Computed values

LaO (Fm-3m), (110) surface, 9.0 Å film by PBE+D3 -> density of states within about 0.2 eV of the Fermi level 0.611 states/eV per atom
vacancy-ordered double perovskite Rb2PdCl6 (Fm-3m), (111) surface, 5.7 Å film by HSEsol -> calculated smallest direct gap 2.729 eV
diamond cubic Si, (001)-oriented surface, d<sub>slab</sub> = 9.5 Å, hydrogen termination by PBE -> ionization energy 5.03 eV
FeSi, slab model of the (001) surface, thickness ≈ 9 Å, Ni substituted for the outermost Fe by PBE -> density of states within about 0.2 eV of the Fermi level 0.632 states/eV per atom